DFT results

Calculations on the band of the bend of NH bonded to two Si (mixed with the antisymmetric Si-N stretch of NH bonded to two Si; the 2nd highest in wavenumber of 3 such; one mode per cell) at the reacting site after the step N-H* + B2H6 → N-B2H5* + H2 on β-Si$_{3}$N$_{4}$(0001) surface terminated with 6.0 NH$_{2}$ and 6.0 NH per nm² (1.5 nm² cell) with rev-vdW-DF2 (remark: not checked against measurements; the product may have lower forms) yield an infrared intensity per cell for polarization perpendicular to the surface of 11 km/mol.

Calculations on the band of the antisymmetric Zr-O stretch of OH bonded to two Zr (2 modes per cell) at the reacting site after the step O-H* + HfCl4 → O-HfCl3* + HCl on hydroxylated (001)-oriented monoclinic ZrO$_{2}$ surface with 7.5 × 10¹⁴ bridging OH/cm² (1.1 nm² cell) with rev-vdW-DF2 (remark: not checked against measurements; the product may have lower forms; less sure, as it couples to atoms that were held) yield an infrared intensity per cell for polarization perpendicular to the surface of 9.7 km/mol.

With r2SCAN+rVV10, we obtain for the band of the bend of OH bonded to Si (mixed with the Si-O stretch of OH bonded to Si; motion of the slab's own bonds; the 3rd highest in wavenumber of 3 such; 3 modes per cell) on OH-terminated amorphous SiO$_{2}$ (4.1 OH nm⁻²) (1.5 nm² cell) (remark: not checked against measurements; one small patch, and a learned potential made the glass; less sure, as it couples to atoms that were held) an infrared intensity per cell for polarization perpendicular to the surface of 120 km/mol.

With r2SCAN+rVV10, we obtain for the band of the C-H stretch of CH bonded to two C and Ru (4 modes per cell) at the reacting site before the step C5H5* → C5H4* + H* (earlier: Cp is adsorbed alone) on pristine Ru(0001) (1.0 nm² cell) (remark: not checked against measurements) an infrared intensity per cell for polarization perpendicular to the surface of 0.2 km/mol.

With r2SCAN+rVV10, we obtain for the band of the O-H stretch of hydrogen-bonded OH bonded to Hf and two La (one mode per cell) at the reacting site after the step O-HfCl3* + H2O → O-HfCl2(OH)* + HCl (earlier: HfCl4 binds at O-H and loses Cl as HCl) on hydroxylated (0001) surface of hexagonal La$_{2}$O$_{3}$ with 10.0 OH groups per square nanometer (1.2 nm² cell) (remark: not checked against measurements; one of several forms of this termination; the product may have lower forms) an infrared intensity per cell for polarization perpendicular to the surface of 0.0 km/mol.

Calculations on the band of the wag of NH2 bonded to Ga (mixed with the Ga-N stretch of NH2 bonded to Ga; the lower in wavenumber of 2 such; one mode per cell) at the reacting site after the step N-H* + HfCl4 → N-HfCl3* + HCl on GaN(10$\bar{1}$0) slab with a single H adsorbed on every top-layer N and a single NH$_{2}$ on every top-layer Ga (1.0 nm² cell) with rev-vdW-DF2 (remark: not checked against measurements; the product may have lower forms; less sure, as it couples to atoms that were held) yield an infrared intensity per cell for polarization perpendicular to the surface of 5.8 km/mol.

Calculations on the band of the O-H stretch of hydrogen-bonded OH bonded to Al (one mode per cell) at the reacting site after the step O-H* + SiMe3(NMe2) → O-SiMe3* + HNMe2 on AlN(10$\bar{1}$0) slab with a single H adsorbed on every top-layer N and a single OH on every top-layer Al (0.9 nm² cell) with PBEsol (remark: not checked against measurements; the product may have lower forms) yield an infrared intensity per cell for polarization perpendicular to the surface of 3.2 km/mol.

With PBEsol, we obtain for the band of the rock of CH3 bonded to N (the 2nd highest in wavenumber of 3 such; one mode per cell) at the reacting site after the step SiMe3(NMe2) → SiMe3* + NMe2* on O/W(110) (2×1), 0.5 ML in threefold hollow sites (1.1 nm² cell) (remark: not checked against measurements; the product may have lower forms) an infrared intensity per cell for polarization perpendicular to the surface of 0.9 km/mol.

Calculations on the band of the bend of SiH bonded to Ge and two Si (2 modes per cell) at the reacting site after the step Cl* + H* → HCl(g) (at two bonded surface atoms (Ge-Cl and Ge-H)) on Si(110) covered with hydrogen except at the reacting site (1.3 nm² cell) with rev-vdW-DF2 (remark: not checked against measurements; the product may have lower forms) yield an infrared intensity per cell for polarization perpendicular to the surface of 2.0 km/mol.

Calculations on the band of the bend of OH bonded to two Zn (mixed with the bend of OH bonded to Ga; the higher in wavenumber of 2 such; one mode per cell) at the reacting site after the step O-HfCl3* + H2O → O-HfCl2(OH)* + HCl (earlier: HfCl4 binds at O-H and loses Cl as HCl) on OH-terminated amorphous InGaZnO$_{4}$ (6.9 OH nm⁻²) (1.2 nm² cell) with PBEsol (remark: not checked against measurements; one small patch, and a learned potential made the glass; other bonds also changed, which the equation doesn't show; the product may have lower forms) yield an infrared intensity per cell for polarization perpendicular to the surface of 0.3 km/mol.

Calculations on the band of the Mo-Cl stretch of Cl bonded to Mo (one mode per cell) at the reacting site after the step MoO2Cl2 → MoOCl2* + O* on bare Ir(111) (1.0 nm² cell) with rev-vdW-DF2 (remark: not checked against measurements; the product may have lower forms) yield an infrared intensity per cell for polarization perpendicular to the surface of 33 km/mol.

With PBEsol, we obtain for the band of the umbrella of CH3 bonded to Si (3 modes per cell) at the reacting site after the step SiMe3Cl → SiMe3* + Cl* on (0001)-oriented α-Al$_{2}$O$_{3}$ with a bare surface (1.4 nm² cell) (remark: not checked against measurements; other bonds also changed, which the equation doesn't show; the product may have lower forms; rough, from few k-points) an IR intensity per cell summed over both in-plane directions of 73 km/mol.

With rev-vdW-DF2, we obtain for the band of the Hf-N stretch of N bonded to two C and Hf (mixed with the N-C stretch of CH2 bonded to C and N; the lower in wavenumber of 2 such; one mode per cell) at the reacting site after the step Ge-H* + Hf(NEtMe)4 → Ge-Hf(NEtMe)3* + HNEtMe on dimerized Ge(100) slab (2×1 reconstruction, one terminal H per dimer atom) (1.3 nm² cell) (remark: not checked against measurements; the product may have lower forms) an infrared intensity per cell for polarization perpendicular to the surface of 0.1 km/mol.

Calculations on the band of the Mo-F stretch of F bonded to Mo and Rh (mixed with the skeletal bend at Rh bonded to F and 9 Rh; the lower in wavenumber of 2 such; one mode per cell) at the reacting site after the step MoF6 → MoF5* + F* on pristine Rh(111) (1.0 nm² cell) with r2SCAN+rVV10 (remark: not checked against measurements; the product may have lower forms) yield an infrared intensity per cell for polarization perpendicular to the surface of 0.1 km/mol.

Calculations on the band of the antisymmetric Mo-O stretch of O bonded to Mo (one mode per cell) at the reacting site after the step O-H* + MoO2Cl2 → O-MoO2Cl* + HCl on GaAs(110) slab with a single H adsorbed on every top-layer As and a single OH on every top-layer Ga (1.4 nm² cell) with rev-vdW-DF2 (remark: not checked against measurements; the product may have lower forms) yield an infrared intensity per cell for polarization perpendicular to the surface of 0.8 km/mol.

Calculations on the band of the bend of SiH bonded to four Mo (the higher in wavenumber of 2 such; one mode per cell) at the reacting site after the step SiH3* → SiH2* + H* (earlier: SiH4 dissociates at its bond to H) on pristine Mo(110) (1.1 nm² cell) with PBEsol (remark: not checked against measurements; the product may have lower forms) yield an infrared intensity per cell for polarization perpendicular to the surface of 2.5 km/mol.

Calculations on the band of the Si-Si stretch of SiH3 bonded to Si (mixed with the motion of the slab's own bonds; one mode per cell) at the reacting site after the step Si2H6(g) → Si2H5* + H* (at the two atoms of one dimer (bare Si and bare Si)) on clean Si0.5Ge0.5(001)-2×1 (2.5 nm² cell) with r2SCAN+rVV10 (remark: not checked against measurements; the product may have lower forms) yield an infrared intensity per cell for polarization perpendicular to the surface of 0.0 km/mol.

Calculations on the band of the antisymmetric deformation of CH3 bonded to Si (6 modes per cell) at the reacting site after the step SiMe3(NMe2) → SiMe3* + NMe2* on pristine Al(111) (1.1 nm² cell) with PBEsol (remark: not checked against measurements; the product may have lower forms) yield an infrared intensity per cell for polarization perpendicular to the surface of 3.9 km/mol.

With r2SCAN+rVV10, we obtain for the band of the antisymmetric Ge-H stretch of GeH3 bonded to Si (one mode per cell) at the reacting site after the step GeH4(g) → GeH3* + H* (at the two atoms of one dimer (bare Si and bare Si)) on bare Si$_{0.75}$Ge$_{0.25}$(001)-2×1 (2.4 nm² cell) (remark: not checked against measurements; the product may have lower forms) an infrared intensity per cell for polarization perpendicular to the surface of 0.1 km/mol.